DFT results

At the transition-state theory on rev-vdW-DF2//r²SCAN+rVV10 (no better than guessing on published processes) level, the initial uptake of bis(cyclopentadienyl)ruthenium after the inhibitor butylphosphonic acid (100 Pa; a full layer wherever it stays) on bare Cu(111) versus methylated amorphous SiO$_2$ (a model of SiOCH), with 2.8 Si-CH$_3$ and 1.4 OH per nm² (precursor supplied at 10 Pa) (remark: this method missed its lab check on sticking probabilities; first steps on ideal surfaces, not a film's selectivity; one patch of a glass that a learned potential made; the slab may have a lower form; this approach missed its lab check on selectivity; uptake on Cu(111) is rough) shows a log10 of the uptake rate on Cu(111) over that on SiOCH (150 °C) of -22.8, a log10 of the uptake rate on Cu(111) over that on SiOCH (250 °C) of -18.4 and a log10 of the uptake rate on Cu(111) over that on SiOCH (350 °C) of -15.3.